First-principles data

According to r2SCAN ΔSCF, a Zn atom (with a share of the trapped electrons; neighbours O at 1.94, 1.96 and 2.09 Å; nearest metal In at 2.66 Å; 1.96 Å from the defect) at an O vacancy (charge 0; the missing O was bonded to 1 In, 2 Ga and 1 Zn; nearest metals In at 1.6 Å, Zn at 2.0 Å, Ga at 2.3 Å, Ga at 2.5 Å and Ga at 2.8 Å) in InGaZnO₄ with an amorphous structure (remark: not checked against measurements; a learned potential made the glass) has a Zn 2p BE shift vs. mean Zn BE of the defect-free film of -0.23 eV.